Calculated properties

An O atom (bonded to 1 In and 2 Ga; 3.69 Å from the defect) at interstitial H (charge -1; as a hydroxyl; nearest metals Ga at 2.4 Å, In at 2.6 Å, Zn at 2.9 Å, Ga at 3.1 Å and Ga at 3.3 Å) in amorphous InGaZnO_x (In/Ga/Zn molar ratio 1/1/2) was studied in LAK on r²SCAN geometries (remark: such values missed their lab check; a learned potential made the glass; metals trap two of the electrons, and in HSE06 such forms are almost never as stable as charge +1; includes a lasting rearrangement of the glass), where its nuclear quadrupole coupling constant C_Q of ¹⁷O equals 5.64 MHz.
Within transition-state theory on optB88-vdW//r²SCAN+rVV10, the reaction MoOF4 → MoF4* + O* at a full inhibitor layer of butanethiol (bound by BuSH → C4H9* + S* + ½ H2; 2.7 per nm²), less one molecule per cell, on W (110), bare (supercell area 1.48 nm², p_gas = 10 Pa) (remark: not checked against measurements; the product can fall back, so it assumes a further step that takes 1 s; with estimated vibrations) is found to have a log₁₀ of the net reaction rate per surface site (s⁻¹) at 250 °C, side reactions ignored of 1.9, a log₁₀ of the net reaction rate per surface site (s⁻¹) at 400 °C, side reactions ignored of 1.7 and a log₁₀ of the net reaction rate per surface site (s⁻¹) at 550 °C, side reactions ignored of 1.5.
An O atom (neighbours In at 2.08 Å (which has 5 O), In at 2.16 Å (6 O), In at 2.19 Å (5 O), In at 2.33 Å (6 O); 2.54 Å from the defect) at an O vacancy (charge 0; the missing O was bonded to 3 In and 1 Zn; nearest metals Zn at 1.6 Å, In at 2.0 Å, In at 2.2 Å, In at 2.4 Å and In at 3.6 Å) in amorphous InGaZnO_x (In/Ga/Zn molar ratio 5/1/3) (broadening of 1 eV, energy axis shifted so the ZnO peak matches experiment) was studied in r²SCAN with a full core hole (remark: not checked against measurements; a learned potential made the glass; it may ionize in a larger cell), where its O K-edge σ_abs at peak 1 of 3 equals 0.93 Mb, its O K-edge XAS peak cross-section (peak 2 of 3) equals 0.72 Mb and its absolute height of the 3rd of 3 oxygen K-edge absorption peaks equals 0.61 Mb.
Ga on As's site in α-As2Te3 (C2/m) (on the 4i site with 6 Te neighbours at a mean 2.88 Å, with the pure elements as reservoirs) was studied in rev-vdW-DF2 with HSE06 band edges (remark: not checked against measurements), where its defect formation energy with EF halfway between the VBM and CBM equals -0.29 eV and its lowest-formation-energy charge state at midgap equals 0.00 e.
ring-C6 adsorbed on Al/Sc-terminated Al3Sc(111) (ring-C6: a ring of bare carbon atoms) was studied in r²SCAN+rVV10//rev-vdW-DF2 (remark: the same calculation in rev-vdW-DF2 missed its lab check), where its formation energy relative to CH₄(g) and H₂(g) equals 10.58 eV.
An In atom (with a share of the trapped electrons; neighbours O at 2.13, 2.18 and 2.34 Å; nearest metal Zn at 2.61 Å; 2.87 Å from the defect) at interstitial H (charge -1; as a hydroxyl; nearest metals In at 2.7 Å, In at 2.8 Å, In at 2.9 Å, Ga at 2.9 Å and Zn at 3.1 Å) in amorphous InGaZnO_x (In/Ga/Zn molar ratio 3/1/1) was studied in LAK ΔSCF on r²SCAN geometries (remark: not checked against measurements; a learned potential made the glass; it may ionize in a larger cell; metals trap two of the electrons, and in HSE06 such forms are almost never as stable as charge +1; includes a lasting rearrangement of the glass; without the cell's charged background, about 0.2 eV higher per unit of positive charge), where its In 3d core-level binding energy shift relative to the In average in the defect-free film equals -0.67 eV.
Rh_5 cluster on uncovered β-Mo₂N(001) (lowest-energy geometry found, no chemical reaction with the support) was studied in r²SCAN+rVV10 (remark: this method missed its lab check; the slab's magnetism may be an artefact), where its cluster binding energy per atom vs. separated adatoms on the surface (positive = bound) equals 0.09 eV, its single-atom removal energy, referenced to an isolated adatom on the surface equals 0.32 eV, its formation energy per atom relative to the bulk metal equals 0.56 eV and its cohesive energy per atom of the adsorbed cluster, including its bonding to the surface, vs. free atoms (positive = bound) equals 5.23 eV.
the perovskite polymorph of LaLuO₃ ((001) layer biaxially strained by +2%, P21/m space group, pseudocubic a axis no longer than b) was studied in LDA (remark: not checked against measurements), where its cell length a equals 4.187 Å, its unit-cell dimension b equals 4.187 Å, its cell parameter along the c axis equals 4.044 Å, its V/Z equals 70.85 Å³, its mean bridging-anion bond angle between neighbouring octahedra equals 142.4 deg and its greatest deviation of any interaxial angle from 90° equals 1.9 deg.
A Zn atom (bonded to 3 O; to 4 O without the defect; 2.65 Å from the defect) at an O vacancy (charge +2; the missing O was bonded to 1 Ga and 3 Zn; nearest metals Ga at 2.5 Å, Zn at 2.6 Å, Zn at 2.7 Å, Zn at 2.8 Å and Ga at 3.6 Å) in amorphous Ga-Zn oxide (Ga:Zn = 1:1) was studied in LAK on r²SCAN geometries (remark: such values missed their lab check; a learned potential made the glass; includes a lasting rearrangement of the glass), where its ⁶⁷Zn quadrupole coupling constant (C_Q) equals 52.7 MHz.
Within RPBE//rev-vdW-DF2, CH₂CHC* on Co/Si-terminated CoSi(100) with Si* preadsorbed at 15.4 nm⁻² (lateral cell area: 1.17 nm²) (remark: the same calculation in rev-vdW-DF2 missed its lab check on clean surfaces) is found to have a formation energy relative to CH₄(g) and H₂(g) of 3.75 eV and a change in adsorption energy relative to the clean surface (positive = weaker binding) of -0.56 eV.
The etch step (*N)3Si(NH2) + HF(g) + NH3(g) → (*N)3SiF + NH3(g) + NH3(g) (HF replacing NH2, with NH3 as the proton's relay) on NH₂/NH-terminated β-Si₃N₄(10-10) (4.5 NH₂/nm², 4.5 NH/nm²) (1.32 nm² slab model) was studied in r²SCAN+rVV10 (remark: not checked against measurements), where its ΔE_ads of the co-adsorbed reactant pair (negative if favorable) equals -1.44 eV, its ΣE(isolated products) − ΣE(isolated reactants) equals -1.00 eV, its rxn energy (sep. reactants → sep. products, best site found) equals -1.14 eV, its energy of the adsorbed products relative to the separated reactants equals -1.75 eV and its desorption energy E_des of both gas-phase products equals 0.74 eV.
gaseous Sn(SiMe3)Cl3 (name: trichloro(trimethylsilyl)tin) was studied in ωB97X-D3(BJ), where its Sn–Si interatomic distance equals 2.542 Å, its distance between the central Sn atom and a coordinating Cl atom equals 2.317 Å, its Cl-Sn-Cl bond angle equals 105 deg and its θ(Cl–Sn–Si) equals 114 deg.
a 4-atom Ag cluster on θ-TaN(0001) with a full layer of NH in the sites of the next N (lowest-energy geometry found, no chemical reaction with the support) was studied in GGA-PBEsol (remark: the same calculation in r2SCAN+rVV10 missed its lab check; a larger cell may hold a lower, longer shape; an idealized termination), where its cluster binding energy per atom vs. separated adatoms on the surface (positive = bound) equals 1.09 eV, its single-atom removal energy, referenced to an isolated adatom on the surface equals 1.33 eV, its formation energy per atom relative to the bulk metal equals 1.49 eV, its cohesive energy per atom of the adsorbed cluster, including its bonding to the surface, vs. free atoms (positive = bound) equals 1.60 eV and its binding energy relative to separate adsorbed clusters of 2 and 2 atoms (positive if bound) equals 1.11 eV.
Within HSE06 on r²SCAN geometries, an O vacancy (charge +1; the missing O was bonded to 1 Ga and 3 Zn; nearest metals Zn at 2.0 Å, Zn at 2.1 Å, Zn at 2.3 Å, Zn at 3.0 Å and Ga at 3.0 Å) in amorphous Ga-Zn mixed oxide with a molar Ga-to-Zn ratio of 1:2 (remark: not checked against measurements; a learned potential made the glass; this form is never the stable one in HSE06) is found to have an In, Ga and H hyperfine-induced ESR width (SD of the full spectrum about its centre) of 1.4 mT, an rms EPR linewidth ΔB_rms (whole pattern, In, Ga and H hyperfine structure, top-contributing nucleus left out) of 0.8 mT and a spin PR (fraction of the ~160-atom supercell) of 0.060.
Li migration by the vacancy mechanism in NiAl (Pm-3m) (on Ni's site, paired with a vacancy of Ni) was studied in r²SCAN (remark: this method missed its lab check; an upper bound), where its Ea for diffusion at constant cv equals 2.81 eV.
Within r²SCAN molecular dynamics, the recoil ejection of SiH2 from the surface of hydrogen-terminated silicon (100)-(2×1) with singly capped dimer atoms, modified by adding 0.8 × 10¹⁴ cm⁻² of HCl (SiH₂ group with 2 Si–Si bonds to the solid and its Si at 1.78 Å below the outermost atom, launched as a whole along the outward normal, 1.18 nm² surface cell, T = 0 K) (remark: not checked against measurements) is found to have an estimated outward kinetic energy of the ejected SiH₂ after a recoil of 6.438 eV of 0.00 eV and an estimated outward kinetic energy of the ejected SiH₂ after a recoil of 7.434 eV of 1.45 eV.